ordinary Si–Si bond in the vicinity of the Si(001)/Si₄O₅N₂ interface, 1.0 Å into the Si from interface 1, total charge 0, reaction: Si-Si + H2S → Si-SH + H-Si by r²SCAN + harmonic transition-state theory (remark: one path at one site in one model; only H's modes are counted; no tunnelling; not checked against measurements) -> forward H/D kinetic isotope effect at 125 °C 2.7, forward H/D kinetic isotope effect at 400 °C 2.0, reverse H/D kinetic isotope effect at 125 °C 1.9, reverse H/D kinetic isotope effect at 400 °C 1.6
C DB with three Si nearest neighbours near the interface of SiO₂/4H-SiC, polar faces, 0.8 Å into the 4H-SiC from interface 2, the C face, (000-1), of 4H-SiC against SiO2, total charge 0, reaction: C-H → bare C + H on a nearby anion by r²SCAN + harmonic transition-state theory (remark: one path at one site in one model; only H's modes are counted; no tunnelling; the same calculation in HSE06 missed its lab check) -> forward H/D kinetic isotope effect at 125 °C 1.3, forward H/D kinetic isotope effect at 400 °C 1.3